Relaxed structures from a DFT study of the etch step (*Ge)Ge(OH)3 + H2O(g) → *GeH + Ge(OH)4(g) (H2O breaking the last Ge-Ge back bond; once the site has reacted with 2 H2O) on Ge(110), with one H on each top Ge atom

They can include metastable forms, forms that only their symmetry keeps from distorting, and reference structures, such as a clean host or a free molecule. Many lattices were held, and may come from another functional. Learned potentials proposed many of the starting structures, and made any amorphous part.

A slab (60 Ge, 30 H and 4 O atoms), relaxed in r2SCAN+rVV10 with the first 24 atoms held:
94
Lattice="11.9997 0 0 0 11.3135 0 0 0 27.5" pbc="T T F"
H 2 0.518 6
H 6 0.518 6
H 10 0.518 6
H 0 3.724 6
H 4 3.724 6
H 8 3.724 6
H 2 6.175 6
H 6 6.175 6
H 10 6.175 6
H 0 9.381 6
H 4 9.381 6
H 8 9.381 6
Ge 2 1.414 7.253
Ge 6 1.414 7.253
Ge 10 1.414 7.253
Ge 0 2.828 7.253
Ge 4 2.828 7.253
Ge 8 2.828 7.253
Ge 2 7.071 7.253
Ge 6 7.071 7.253
Ge 10 7.071 7.253
Ge 0 8.485 7.253
Ge 4 8.485 7.253
Ge 8 8.485 7.253
Ge 9.984 0.002 9.23
Ge 4.014 4.235 9.232
Ge 11.998 4.234 9.23
Ge 2.001 5.648 9.224
Ge 9.996 5.647 9.229
Ge 6.005 5.661 9.24
Ge 4.011 9.904 9.241
Ge 7.993 9.905 9.242
Ge 11.99 9.925 9.215
Ge 2.009 11.302 9.221
Ge 6.001 0.015 9.298
Ge 7.989 4.224 9.254
Ge 2.014 1.386 11.215
Ge 9.985 1.379 11.244
Ge 3.997 2.824 11.231
Ge 11.997 2.77 11.187
Ge 1.971 7.13 11.161
Ge 6.013 7.082 11.23
Ge 10.016 7.09 11.195
Ge 4.006 8.49 11.235
Ge 8.011 8.493 11.238
Ge 11.985 8.539 11.207
Ge 8.003 2.816 11.273
Ge 6 1.404 11.379
Ge 0.003 4.207 13.127
Ge 3.934 4.376 13.099
Ge 10.036 5.636 13.135
Ge 1.916 5.693 13.09
Ge 8.017 4.276 13.222
Ge 6.001 5.676 13.219
Ge 0 9.915 13.239
Ge 2.022 11.301 13.224
Ge 9.986 0.004 13.278
Ge 3.971 9.812 13.306
Ge 8.045 9.809 13.311
Ge 6.012 11.187 13.4
H 5.226 2.283 14.865
Ge 2.032 1.504 15.13
Ge 0.028 2.851 15.135
Ge 3.91 3.037 15.077
Ge 1.931 6.967 15.124
Ge 10.082 6.975 15.14
Ge 10.04 1.473 15.235
Ge 0.008 8.438 15.172
Ge 5.988 7.022 15.259
Ge 3.917 8.329 15.265
Ge 8.072 8.305 15.258
Ge 8.292 3.154 15.363
Ge 6.107 0.191 15.907
H 6.913 2.727 15.878
H 8.8 4.232 16.345
H 1.846 5.999 16.332
H 2.093 0.65 16.436
H 0.063 3.78 16.374
H 4.005 3.853 16.377
H 5.996 6.027 16.449
H 10.2 6.069 16.387
O 5.916 9.789 16.363
H 10.225 0.618 16.504
H 3.566 9.136 16.537
H 8.347 9.113 16.547
H 0.005 9.304 16.457
O 7.649 0.561 16.734
H 4.046 0.824 16.83
O 4.97 0.975 17.082
H 7.977 11.037 17.091
H 5.733 9.753 17.331
H 5.226 11.198 18.633
O 5.489 10.337 19.013
H 4.736 10.038 19.531

A slab (60 Ge, 30 H and 4 O atoms), relaxed in r2SCAN+rVV10 with the first 24 atoms held:
94
Lattice="11.9997 0 0 0 11.3135 0 0 0 27.5" pbc="T T F"
H 2 0.518 6
H 6 0.518 6
H 10 0.518 6
H 0 3.724 6
H 4 3.724 6
H 8 3.724 6
H 2 6.175 6
H 6 6.175 6
H 10 6.175 6
H 0 9.381 6
H 4 9.381 6
H 8 9.381 6
Ge 2 1.414 7.253
Ge 6 1.414 7.253
Ge 10 1.414 7.253
Ge 0 2.828 7.253
Ge 4 2.828 7.253
Ge 8 2.828 7.253
Ge 2 7.071 7.253
Ge 6 7.071 7.253
Ge 10 7.071 7.253
Ge 0 8.485 7.253
Ge 4 8.485 7.253
Ge 8 8.485 7.253
Ge 9.985 0.004 9.232
Ge 4.017 4.233 9.231
Ge 11.998 4.236 9.225
Ge 2.004 5.647 9.222
Ge 9.995 5.645 9.227
Ge 6.008 5.658 9.24
Ge 4.012 9.907 9.235
Ge 7.996 9.905 9.24
Ge 11.992 9.927 9.213
Ge 2.009 11.306 9.223
Ge 6.003 0.016 9.305
Ge 7.99 4.221 9.257
Ge 2.015 1.392 11.216
Ge 9.989 1.381 11.25
Ge -0.001 2.775 11.181
Ge 4.001 2.826 11.232
Ge 1.978 7.131 11.155
Ge 6.018 7.082 11.229
Ge 10.024 7.091 11.191
Ge 4.012 8.489 11.217
Ge 8.018 8.49 11.23
Ge 11.991 8.541 11.202
Ge 8.002 2.814 11.28
Ge 6.001 1.398 11.402
Ge 0.013 4.21 13.118
Ge 3.934 4.377 13.1
Ge 10.044 5.64 13.132
Ge 1.919 5.694 13.081
Ge 8.02 4.289 13.22
Ge 5.995 5.685 13.226
Ge 0.007 9.914 13.234
Ge 2.019 11.311 13.226
Ge 9.998 0.01 13.286
Ge 3.959 9.815 13.274
Ge 8.055 9.812 13.3
Ge 6.009 11.157 13.431
H 5.24 2.204 14.701
Ge 3.944 2.964 15.027
Ge 0.083 2.86 15.121
Ge 1.925 6.96 15.116
Ge 10.085 6.977 15.139
Ge 2.057 1.469 15.165
Ge 10.096 1.486 15.238
Ge 5.963 7.057 15.25
Ge 3.886 8.348 15.228
Ge 8.069 8.294 15.231
Ge 0.01 8.441 15.171
Ge 8.333 3.153 15.348
H 6.954 2.674 15.829
Ge 6.155 0.131 15.96
H 4.179 3.75 16.337
H 1.865 5.998 16.329
H 0.097 3.795 16.357
H 8.765 4.226 16.369
H 10.188 6.073 16.39
H 2.095 0.631 16.462
H 10.314 0.658 16.52
H 5.968 6.087 16.46
H 8.277 9.098 16.534
H 3.526 9.187 16.464
H 0.013 9.303 16.457
O 7.817 0.423 16.564
O 5.848 9.858 16.7
H 8.089 10.92 17.005
O 5.113 1.13 17.063
H 5.481 2.015 17.18
H 5.217 9.95 17.448
H 4.305 0.128 18.344
O 4.052 10.566 18.7
H 4.307 10.575 19.627

A slab (59 Ge and 26 H atoms), relaxed in r2SCAN+rVV10 with the first 24 atoms held:
85
Lattice="11.9997 0 0 0 11.3135 0 0 0 27.5" pbc="T T F"
H 2 0.518 6
H 6 0.518 6
H 10 0.518 6
H 0 3.724 6
H 4 3.724 6
H 8 3.724 6
H 2 6.175 6
H 6 6.175 6
H 10 6.175 6
H 0 9.381 6
H 4 9.381 6
H 8 9.381 6
Ge 2 1.414 7.253
Ge 6 1.414 7.253
Ge 10 1.414 7.253
Ge 0 2.828 7.253
Ge 4 2.828 7.253
Ge 8 2.828 7.253
Ge 2 7.071 7.253
Ge 6 7.071 7.253
Ge 10 7.071 7.253
Ge 0 8.485 7.253
Ge 4 8.485 7.253
Ge 8 8.485 7.253
Ge 2.001 0.001 9.236
Ge 5.999 0.003 9.237
Ge 9.998 0.002 9.236
Ge 0.001 4.242 9.233
Ge 3.999 4.241 9.244
Ge 8 4.24 9.245
Ge 1.999 5.655 9.236
Ge 6 5.652 9.236
Ge 10.002 5.652 9.235
Ge -0.001 9.904 9.233
Ge 4.001 9.901 9.234
Ge 7.999 9.901 9.234
Ge 1.997 1.414 11.23
Ge 5.997 1.415 11.232
Ge 9.999 1.416 11.23
Ge -0.001 2.835 11.232
Ge 3.996 2.829 11.248
Ge 7.998 2.828 11.249
Ge 1.993 7.069 11.228
Ge 6 7.057 11.234
Ge 10.007 7.064 11.227
Ge -0.001 8.491 11.225
Ge 3.999 8.474 11.222
Ge 8.003 8.472 11.219
Ge 0 4.238 13.237
Ge 3.996 4.241 13.25
Ge 1.998 5.664 13.228
Ge 5.998 5.653 13.243
Ge 10.001 5.661 13.229
Ge 0 9.906 13.219
Ge 3.996 9.879 13.216
Ge 8.005 9.876 13.211
Ge 2.009 11.309 13.219
Ge 6.001 11.261 13.176
Ge 9.989 11.308 13.217
Ge 8 4.242 13.251
H 6.01 0.81 14.453
Ge 1.984 1.403 15.202
Ge 10.008 1.4 15.202
Ge 11.995 2.775 15.192
Ge 1.992 7.092 15.208
Ge 6.001 7.087 15.215
Ge 10.01 7.096 15.206
Ge 0.002 8.488 15.198
Ge 3.998 8.47 15.207
Ge 8.002 8.472 15.203
Ge 3.787 3.002 15.34
Ge 8.223 3.017 15.348
H 5.093 2.338 15.791
H 6.916 2.39 15.847
H 3.397 4.036 16.42
H 8.658 4.063 16.4
H 4.004 9.395 16.449
H 7.996 9.402 16.443
H 1.98 0.5 16.459
H 10.018 0.498 16.46
H 11.995 3.668 16.459
H 1.972 6.197 16.471
H 6.004 6.18 16.471
H 10.03 6.208 16.474
H 0 9.394 16.454

A slab (60 Ge, 30 H and 4 O atoms), relaxed in r2SCAN+rVV10 with the first 24 atoms held:
94
Lattice="11.9997 0 0 0 11.3135 0 0 0 27.5" pbc="T T F"
H 2 0.518 6
H 6 0.518 6
H 10 0.518 6
H 0 3.724 6
H 4 3.724 6
H 8 3.724 6
H 2 6.175 6
H 6 6.175 6
H 10 6.175 6
H 0 9.381 6
H 4 9.381 6
H 8 9.381 6
Ge 2 1.414 7.253
Ge 6 1.414 7.253
Ge 10 1.414 7.253
Ge 0 2.828 7.253
Ge 4 2.828 7.253
Ge 8 2.828 7.253
Ge 2 7.071 7.253
Ge 6 7.071 7.253
Ge 10 7.071 7.253
Ge 0 8.485 7.253
Ge 4 8.485 7.253
Ge 8 8.485 7.253
Ge 9.982 0.005 9.236
Ge 4.017 4.232 9.235
Ge 11.995 4.236 9.224
Ge 2.001 5.644 9.222
Ge 9.993 5.644 9.229
Ge 6.007 5.658 9.24
Ge 4.01 9.91 9.23
Ge 7.991 9.905 9.242
Ge 11.988 9.926 9.215
Ge 2.005 11.306 9.223
Ge 6 0.02 9.307
Ge 7.988 4.219 9.26
Ge 2.013 1.398 11.212
Ge 4.002 2.829 11.241
Ge 11.994 2.78 11.182
Ge 1.975 7.126 11.156
Ge 6.018 7.076 11.232
Ge 10.018 7.091 11.195
Ge 4.008 8.48 11.201
Ge 8.014 8.492 11.234
Ge 11.988 8.537 11.205
Ge 9.985 1.385 11.251
Ge 7.996 2.816 11.289
Ge 5.996 1.393 11.406
Ge 0.007 4.219 13.119
Ge 3.93 4.355 13.129
Ge 10.032 5.641 13.138
Ge 1.927 5.686 13.083
Ge 2.023 0.001 13.22
Ge 8.014 4.278 13.241
Ge 5.99 5.67 13.224
Ge 3.959 9.815 13.242
Ge 0.004 9.927 13.229
Ge 9.993 0.021 13.292
Ge 8.055 9.815 13.3
Ge 6.003 11.147 13.431
H 5.308 2.249 14.705
Ge 2.079 1.497 15.143
Ge 0.082 2.862 15.117
Ge 4.002 2.961 15.082
Ge 1.919 6.962 15.116
Ge 10.086 6.987 15.143
Ge 10.084 1.499 15.246
Ge 5.979 7.048 15.245
Ge 3.898 8.327 15.174
Ge 8.07 8.302 15.231
Ge 0.011 8.453 15.163
Ge 8.334 3.18 15.394
Ge 6.107 0.122 15.949
H 6.987 2.764 15.989
H 8.886 4.283 16.323
H 1.879 6.014 16.34
O 7.801 0.412 16.449
H 2.049 0.63 16.437
H 0.108 3.801 16.352
H 4.183 3.788 16.362
H 10.201 6.102 16.405
H 3.574 9.201 16.408
H 10.317 0.663 16.523
H 5.958 6.102 16.472
H 8.259 9.098 16.538
H 0.025 9.312 16.457
O 5.922 9.884 16.839
O 5.039 1.207 16.887
H 8.049 10.972 17.004
H 5.084 9.871 17.324
H 4.718 0.736 17.675
H 2.81 10.916 18.004
O 3.602 10.77 18.539
H 3.293 10.644 19.441

A slab (60 Ge, 30 H and 4 O atoms), relaxed in r2SCAN+rVV10 with the first 24 atoms held:
94
Lattice="11.9997 0 0 0 11.3135 0 0 0 27.5" pbc="T T F"
H 2 0.518 6
H 6 0.518 6
H 10 0.518 6
H 0 3.724 6
H 4 3.724 6
H 8 3.724 6
H 2 6.175 6
H 6 6.175 6
H 10 6.175 6
H 0 9.381 6
H 4 9.381 6
H 8 9.381 6
Ge 2 1.414 7.253
Ge 6 1.414 7.253
Ge 10 1.414 7.253
Ge 0 2.828 7.253
Ge 4 2.828 7.253
Ge 8 2.828 7.253
Ge 2 7.071 7.253
Ge 6 7.071 7.253
Ge 10 7.071 7.253
Ge 0 8.485 7.253
Ge 4 8.485 7.253
Ge 8 8.485 7.253
Ge 2.007 0.002 9.238
Ge 9.995 0.003 9.237
Ge 0.004 4.246 9.234
Ge 4 4.233 9.246
Ge 7.996 4.232 9.25
Ge 5.998 5.644 9.228
Ge 9.996 5.65 9.235
Ge 2.005 5.656 9.237
Ge 0 9.91 9.229
Ge 4.009 9.9 9.237
Ge 7.991 9.908 9.226
Ge 5.997 0.017 9.261
Ge 2.009 1.414 11.237
Ge 9.994 1.424 11.228
Ge 0.002 2.825 11.222
Ge 4.028 2.808 11.237
Ge 7.969 2.805 11.243
Ge 2.004 7.083 11.223
Ge 5.991 7.059 11.218
Ge 10.007 7.073 11.225
Ge 0.003 8.491 11.217
Ge 4.006 8.499 11.242
Ge 7.993 8.47 11.209
Ge 5.996 1.345 11.328
Ge 7.883 10.022 13.121
Ge 0.008 4.218 13.232
Ge 3.99 4.245 13.222
Ge 7.997 4.222 13.245
Ge 6.003 5.647 13.22
Ge 9.998 5.637 13.205
Ge 1.99 5.659 13.205
Ge 0.006 9.915 13.203
Ge 4.116 9.953 13.209
Ge 2.047 11.281 13.211
Ge 9.983 11.295 13.198
Ge 5.984 0.241 13.546
Ge 8 8.356 14.89
Ge 2.013 1.394 15.184
Ge 10.011 1.381 15.185
Ge 0.007 2.752 15.188
Ge 1.987 7.078 15.187
Ge 5.961 7.073 15.22
Ge 10.042 7.081 15.202
Ge 0.014 8.5 15.182
Ge 3.972 8.483 15.164
Ge 3.759 3.064 15.336
Ge 8.245 3.022 15.357
H 5.873 0.291 15.929
H 6.932 2.437 15.891
H 5.087 2.515 15.874
H 8.002 9.585 16.306
H 10.034 0.475 16.442
H 3.263 4.105 16.367
H 8.728 4.071 16.386
H 2.024 0.509 16.461
H -0.001 3.644 16.456
H 1.964 6.212 16.469
H 6.082 6.178 16.475
H 9.939 6.239 16.491
H 3.947 9.321 16.473
H 11.997 9.382 16.457
O 5.778 0.057 16.883
H 4.874 0.319 17.097
H 5.674 9.215 17.932
Ge 7.882 9.674 17.919
H 7.341 0.525 18.062
O 6.432 8.807 18.374
O 8.073 0.017 18.452
O 9.214 8.742 18.564
H 9.937 9.317 18.84

A slab (60 Ge, 30 H and 4 O atoms), relaxed in r2SCAN+rVV10 with the first 24 atoms held:
94
Lattice="11.9997 0 0 0 11.3135 0 0 0 27.5" pbc="T T F"
H 2 0.518 6
H 6 0.518 6
H 10 0.518 6
H 0 3.724 6
H 4 3.724 6
H 8 3.724 6
H 2 6.175 6
H 6 6.175 6
H 10 6.175 6
H 0 9.381 6
H 4 9.381 6
H 8 9.381 6
Ge 2 1.414 7.253
Ge 6 1.414 7.253
Ge 10 1.414 7.253
Ge 0 2.828 7.253
Ge 4 2.828 7.253
Ge 8 2.828 7.253
Ge 2 7.071 7.253
Ge 6 7.071 7.253
Ge 10 7.071 7.253
Ge 0 8.485 7.253
Ge 4 8.485 7.253
Ge 8 8.485 7.253
Ge 2.006 0.002 9.238
Ge 9.995 0.003 9.238
Ge 0.003 4.246 9.234
Ge 3.999 4.232 9.247
Ge 7.995 4.234 9.248
Ge 5.996 5.644 9.228
Ge 9.997 5.649 9.233
Ge 2.005 5.656 9.238
Ge 0 9.91 9.23
Ge 4.007 9.901 9.235
Ge 7.99 9.909 9.226
Ge 5.995 0.018 9.262
Ge 2.007 1.414 11.237
Ge 9.994 1.426 11.228
Ge 0.003 2.827 11.223
Ge 4.024 2.811 11.243
Ge 7.968 2.807 11.241
Ge 2.005 7.077 11.229
Ge 5.986 7.057 11.219
Ge 10.007 7.073 11.222
Ge 0.004 8.489 11.217
Ge 4.004 8.498 11.238
Ge 7.99 8.463 11.204
Ge 5.994 1.351 11.326
Ge 7.878 10.022 13.112
Ge 0.011 4.218 13.235
Ge 3.99 4.229 13.243
Ge 7.996 4.232 13.238
Ge 5.996 5.646 13.222
Ge 10.003 5.637 13.2
Ge 1.998 5.657 13.22
Ge 0.003 9.915 13.2
Ge 4.11 9.958 13.197
Ge 2.04 11.284 13.211
Ge 9.979 11.293 13.195
Ge 5.98 0.239 13.542
Ge 8.002 8.351 14.872
Ge 1.999 1.381 15.195
Ge 10.002 1.381 15.183
Ge 0.002 2.748 15.188
Ge 1.993 7.092 15.196
Ge 5.955 7.084 15.216
Ge 10.047 7.086 15.191
Ge 0.016 8.508 15.184
Ge 3.975 8.505 15.161
Ge 8.249 3.036 15.348
Ge 3.762 3.027 15.351
H 6.109 0.117 15.919
H 5.08 2.437 15.868
H 6.923 2.483 15.891
H 8.035 9.571 16.278
H 10.01 0.481 16.444
H 3.297 4.076 16.39
H 8.739 4.085 16.377
H 3.965 9.376 16.447
H 1.991 0.491 16.462
H 11.99 3.642 16.455
H 1.977 6.227 16.479
H 6.082 6.194 16.475
H 9.936 6.242 16.48
H 11.986 9.388 16.457
O 6.178 11.25 16.888
H 6.514 0.76 17.27
Ge 7.706 9.698 17.85
H 5.458 9.381 17.973
O 6.218 8.901 18.328
O 8.152 11.261 18.546
O 8.955 8.648 18.556
H 8.612 7.769 18.753
H 8.892 11.122 19.151

A slab (60 Ge, 30 H and 4 O atoms), relaxed in r2SCAN+rVV10 with the first 24 atoms held:
94
Lattice="11.9997 0 0 0 11.3135 0 0 0 27.5" pbc="T T F"
H 2 0.518 6
H 6 0.518 6
H 10 0.518 6
H 0 3.724 6
H 4 3.724 6
H 8 3.724 6
H 2 6.175 6
H 6 6.175 6
H 10 6.175 6
H 0 9.381 6
H 4 9.381 6
H 8 9.381 6
Ge 2 1.414 7.253
Ge 6 1.414 7.253
Ge 10 1.414 7.253
Ge 0 2.828 7.253
Ge 4 2.828 7.253
Ge 8 2.828 7.253
Ge 2 7.071 7.253
Ge 6 7.071 7.253
Ge 10 7.071 7.253
Ge 0 8.485 7.253
Ge 4 8.485 7.253
Ge 8 8.485 7.253
Ge 2.003 0.001 9.238
Ge 9.996 0 9.238
Ge 0 4.245 9.233
Ge 4 4.243 9.246
Ge 7.997 4.243 9.245
Ge 2 5.657 9.237
Ge 5.999 5.658 9.242
Ge 9.999 5.655 9.235
Ge 0 9.905 9.234
Ge 3.999 9.896 9.239
Ge 7.999 9.896 9.238
Ge 5.999 11.305 9.22
Ge 2.005 1.416 11.233
Ge 5.999 1.401 11.201
Ge 9.995 1.416 11.231
Ge 0.001 2.825 11.224
Ge 4.009 2.828 11.247
Ge 7.99 2.826 11.246
Ge 1.994 7.071 11.23
Ge 5.998 7.063 11.245
Ge 10.004 7.069 11.227
Ge -0.001 8.492 11.227
Ge 3.998 8.484 11.241
Ge 7.999 8.483 11.239
Ge 2.007 0.003 13.229
Ge 9.99 0.001 13.224
Ge 0.002 4.217 13.23
Ge 7.993 4.243 13.25
Ge 1.994 5.646 13.215
Ge 10.007 5.639 13.207
Ge -0.001 9.91 13.219
Ge 3.997 9.895 13.244
Ge 8.001 9.894 13.241
Ge 5.999 11.285 13.164
Ge 4.006 4.245 13.252
Ge 6.001 5.674 13.266
H 5.995 0.955 14.342
Ge 1.986 1.401 15.221
Ge 10.007 1.395 15.217
Ge 11.995 2.773 15.203
Ge 1.981 7.069 15.192
Ge 10.015 7.066 15.178
Ge 3.974 8.46 15.219
Ge 8.027 8.46 15.213
Ge 11.997 8.471 15.181
Ge 6.003 7.108 15.252
Ge 3.762 3.031 15.356
Ge 8.238 3.031 15.354
H 5.083 2.421 15.857
H 6.92 2.432 15.866
H 5.859 0.674 16.425
H 3.344 4.072 16.418
H 8.679 4.075 16.404
H 11.989 9.363 16.449
H 1.981 0.498 16.477
H 10.009 0.494 16.474
H 11.992 3.681 16.458
H 1.948 6.186 16.463
H 6.004 6.192 16.502
H 10.04 6.188 16.452
H 3.887 9.344 16.491
H 8.138 9.351 16.471
O 6.042 11.052 16.59
H 5.198 8.807 18.102
Ge 6.381 10.75 18.291
O 6.005 9.056 18.571
H 8.597 10.237 18.578
O 8.042 10.991 18.809
O 5.417 0.605 19.18
H 5.779 0.767 20.058

A slab (60 Ge, 30 H and 4 O atoms), relaxed in r2SCAN+rVV10 with the first 24 atoms held:
94
Lattice="11.9997 0 0 0 11.3135 0 0 0 27.5" pbc="T T F"
H 2 0.518 6
H 6 0.518 6
H 10 0.518 6
H 0 3.724 6
H 4 3.724 6
H 8 3.724 6
H 2 6.175 6
H 6 6.175 6
H 10 6.175 6
H 0 9.381 6
H 4 9.381 6
H 8 9.381 6
Ge 2 1.414 7.253
Ge 6 1.414 7.253
Ge 10 1.414 7.253
Ge 0 2.828 7.253
Ge 4 2.828 7.253
Ge 8 2.828 7.253
Ge 2 7.071 7.253
Ge 6 7.071 7.253
Ge 10 7.071 7.253
Ge 0 8.485 7.253
Ge 4 8.485 7.253
Ge 8 8.485 7.253
Ge 9.982 0.003 9.232
Ge 4.014 4.233 9.232
Ge 11.996 4.234 9.227
Ge 2.001 5.647 9.221
Ge 9.993 5.645 9.229
Ge 6.005 5.66 9.241
Ge 4.012 9.908 9.237
Ge 7.991 9.906 9.241
Ge 11.988 9.928 9.213
Ge 2.007 11.305 9.224
Ge 6.001 0.019 9.304
Ge 7.987 4.223 9.256
Ge 2.011 1.39 11.219
Ge 9.983 1.381 11.249
Ge 3.997 2.825 11.232
Ge 11.993 2.773 11.184
Ge 1.974 7.134 11.152
Ge 6.014 7.081 11.234
Ge 10.016 7.093 11.193
Ge 4.009 8.491 11.223
Ge 8.011 8.494 11.235
Ge 11.985 8.54 11.203
Ge 7.998 2.816 11.278
Ge 5.997 1.399 11.397
Ge 0.005 4.213 13.119
Ge 3.928 4.369 13.104
Ge 10.036 5.644 13.137
Ge 1.916 5.689 13.07
Ge 8.015 4.289 13.22
Ge 5.988 5.68 13.229
Ge 0.001 9.916 13.235
Ge 2.018 11.308 13.231
Ge 9.992 0.01 13.287
Ge 3.962 9.816 13.285
Ge 8.047 9.814 13.306
Ge 6.008 11.17 13.432
H 5.24 2.217 14.702
Ge 3.945 2.968 15.042
Ge 0.075 2.862 15.121
Ge 1.914 6.952 15.105
Ge 10.07 6.981 15.146
Ge 2.056 1.477 15.162
Ge 10.09 1.485 15.238
Ge 3.882 8.33 15.225
Ge 8.055 8.301 15.24
Ge 0.003 8.438 15.168
Ge 8.326 3.15 15.346
Ge 5.961 7.047 15.256
H 6.947 2.668 15.819
Ge 6.153 0.152 15.961
H 4.156 3.772 16.341
H 1.852 5.992 16.319
H 0.092 3.795 16.358
H 8.755 4.22 16.371
H 10.179 6.075 16.394
H 2.084 0.634 16.461
H 10.309 0.656 16.518
H 5.966 6.078 16.466
H 8.255 9.102 16.544
H 3.512 9.156 16.471
H 0.022 9.297 16.458
O 7.808 0.434 16.586
O 5.817 9.872 16.669
O 5.111 1.168 17.048
H 8.053 10.947 17.072
H 5.58 1.972 17.3
H 5.173 9.962 17.409
H 4.224 0.135 18.291
H 3.106 10.412 18.515
O 4.039 10.575 18.685

A slab (60 Ge, 30 H and 4 O atoms), relaxed in r2SCAN+rVV10 with the first 24 atoms held:
94
Lattice="11.9997 0 0 0 11.3135 0 0 0 27.5" pbc="T T F"
H 2 0.518 6
H 6 0.518 6
H 10 0.518 6
H 0 3.724 6
H 4 3.724 6
H 8 3.724 6
H 2 6.175 6
H 6 6.175 6
H 10 6.175 6
H 0 9.381 6
H 4 9.381 6
H 8 9.381 6
Ge 2 1.414 7.253
Ge 6 1.414 7.253
Ge 10 1.414 7.253
Ge 0 2.828 7.253
Ge 4 2.828 7.253
Ge 8 2.828 7.253
Ge 2 7.071 7.253
Ge 6 7.071 7.253
Ge 10 7.071 7.253
Ge 0 8.485 7.253
Ge 4 8.485 7.253
Ge 8 8.485 7.253
Ge 9.983 0.006 9.234
Ge 4.016 4.232 9.236
Ge 11.996 4.235 9.226
Ge 2 5.643 9.221
Ge 9.994 5.645 9.229
Ge 6.006 5.658 9.24
Ge 4.009 9.909 9.229
Ge 7.992 9.908 9.237
Ge 11.99 9.928 9.214
Ge 2.007 11.309 9.224
Ge 5.999 0.02 9.309
Ge 7.987 4.221 9.259
Ge 2.012 1.397 11.216
Ge 9.983 1.39 11.247
Ge 3.994 2.835 11.246
Ge 11.995 2.78 11.185
Ge 1.973 7.12 11.16
Ge 6.015 7.077 11.231
Ge 10.022 7.094 11.193
Ge 4.005 8.476 11.196
Ge 8.013 8.49 11.222
Ge 11.991 8.541 11.206
Ge 7.991 2.815 11.285
Ge 5.988 1.399 11.41
Ge 0.005 4.214 13.127
Ge 3.931 4.348 13.149
Ge 10.037 5.645 13.138
Ge 1.928 5.684 13.093
Ge 2.022 0.006 13.226
Ge 8.009 4.294 13.224
Ge 5.981 5.681 13.228
Ge 3.945 9.802 13.237
Ge 0.003 9.932 13.229
Ge 9.989 0.022 13.283
Ge 8.053 9.819 13.28
Ge 5.992 11.133 13.429
H 5.325 2.26 14.759
Ge 0.088 2.847 15.121
Ge 4 2.957 15.109
Ge 1.916 6.968 15.122
Ge 10.093 6.995 15.142
Ge 2.086 1.479 15.165
Ge 10.079 1.495 15.238
Ge 5.972 7.067 15.243
Ge 3.886 8.345 15.192
Ge 8.079 8.313 15.207
Ge 0.012 8.463 15.165
Ge 8.369 3.224 15.376
Ge 6.022 0.113 15.967
H 7.031 2.876 16.043
H 8.991 4.323 16.266
H 1.865 6.024 16.349
H 2.06 0.617 16.449
H 0.097 3.784 16.357
H 4.156 3.802 16.382
H 10.201 6.12 16.41
H 3.568 9.258 16.395
H 10.229 0.648 16.516
H 5.971 6.121 16.471
H 8.296 9.174 16.479
H 0.021 9.318 16.457
O 7.67 0.425 16.607
O 5.81 9.838 16.844
O 4.917 1.138 16.91
H 6.694 9.646 17.191
H 7.602 1.074 17.319
H 4.504 0.605 17.632
H 4.563 10.067 18.21
H 3.106 10.336 18.64
O 4.007 10.65 18.763

A slab (60 Ge, 30 H and 4 O atoms), relaxed in r2SCAN+rVV10 with the first 24 atoms held:
94
Lattice="11.9997 0 0 0 11.3135 0 0 0 27.5" pbc="T T F"
H 2 0.518 6
H 6 0.518 6
H 10 0.518 6
H 0 3.724 6
H 4 3.724 6
H 8 3.724 6
H 2 6.175 6
H 6 6.175 6
H 10 6.175 6
H 0 9.381 6
H 4 9.381 6
H 8 9.381 6
Ge 2 1.414 7.253
Ge 6 1.414 7.253
Ge 10 1.414 7.253
Ge 0 2.828 7.253
Ge 4 2.828 7.253
Ge 8 2.828 7.253
Ge 2 7.071 7.253
Ge 6 7.071 7.253
Ge 10 7.071 7.253
Ge 0 8.485 7.253
Ge 4 8.485 7.253
Ge 8 8.485 7.253
Ge 9.982 0.004 9.234
Ge 4.015 4.234 9.231
Ge 11.995 4.234 9.226
Ge 2 5.644 9.219
Ge 9.994 5.646 9.23
Ge 6.007 5.66 9.242
Ge 4.012 9.906 9.235
Ge 7.993 9.905 9.241
Ge 11.987 9.927 9.215
Ge 2.007 11.303 9.223
Ge 6.001 0.017 9.301
Ge 7.988 4.221 9.26
Ge 1.974 7.133 11.147
Ge 2.012 1.392 11.215
Ge 3.996 2.826 11.231
Ge 11.993 2.774 11.183
Ge 6.019 7.08 11.234
Ge 10.016 7.09 11.197
Ge 4.01 8.483 11.214
Ge 8.016 8.496 11.237
Ge 11.986 8.541 11.206
Ge 9.983 1.38 11.253
Ge 7.997 2.814 11.285
Ge 5.994 1.397 11.392
Ge 0.007 4.217 13.115
Ge 3.925 4.359 13.112
Ge 10.031 5.637 13.139
Ge 1.921 5.689 13.065
Ge 2.026 -0.001 13.228
Ge 8.01 4.275 13.239
Ge 5.986 5.671 13.222
Ge 0.005 9.926 13.235
Ge 9.995 0.02 13.298
Ge 3.961 9.812 13.264
Ge 8.05 9.821 13.304
Ge 6 11.162 13.416
H 5.306 2.277 14.728
Ge 2.091 1.504 15.141
Ge 0.091 2.866 15.116
Ge 3.994 2.991 15.075
Ge 1.917 6.949 15.103
Ge 10.078 6.986 15.142
Ge 10.096 1.501 15.249
Ge 5.971 7.04 15.248
Ge 3.891 8.321 15.202
Ge 8.058 8.3 15.233
Ge 0.011 8.442 15.163
Ge 8.349 3.184 15.391
Ge 6.134 0.169 15.918
H 7.01 2.748 15.99
H 0.123 3.806 16.349
H 8.89 4.292 16.32
H 1.856 5.98 16.31
O 7.841 0.385 16.415
H 2.066 0.645 16.445
H 4.139 3.831 16.352
H 10.193 6.102 16.404
H 3.542 9.162 16.449
H 10.334 0.673 16.53
H 5.966 6.084 16.467
H 0.035 9.293 16.461
H 8.242 9.076 16.556
O 5.867 9.92 16.76
O 5.143 1.284 16.914
H 8.092 10.889 16.882
H 5.084 9.984 17.329
H 5.014 0.879 17.786
H 3.044 11.218 17.867
O 3.679 10.864 18.51
H 3.145 10.485 19.215
